IrCu$_{2}$Al [I4/mmm, no. 139] by r²SCAN => basal-plane resistivity scaling figure of merit (ρ$_{0λ}$) 10.27 10⁻¹⁶ Ω m², ρλ product along [001] 6.925 10⁻¹⁶ Ω m²
ZnTeO$_{4}$ [P2/c, no. 13], +2.4% biaxial strain in the (010) plane by r²SCAN => lowest zone-centre optic mode frequency (negative when imaginary) 111.6 cm^-1
Mo$_{2}$Ru$_{3}$Ni [P$\bar{6}$m2, no. 187], +2.25% shear strain between [11-20] and [1-100] by r²SCAN => magnetic moment per atom 0.13 μB/atom
Ba$_{2}$Cu$_{2}$MnO$_{2}$Se$_{2}$ [I4/mmm, no. 139] by r²SCAN => calculated band gap 0.00 eV
V5Cu [Cmmm] by HISS => cell volume per atom 12.8 Å3/atom
chalcopyrite CuBSe$_{2}$ by PET-MAD-S 1.6 (machine-learned potential) => cell volume per atom 16.9 Å3/atom
auricupride (AuCu$_{3}$) by SCAN => calculated band gap 0.00 eV [measured: band gap = 0 eV (a metal, no gap)]
Sr2Hf3O8 [C2/m] by r²SCAN => lowest zone-centre optic mode frequency (negative when imaginary) 88.63 cm^-1, mean high-frequency relative permittivity 3.534, isotropically averaged refractive index n(λ → ∞) 1.880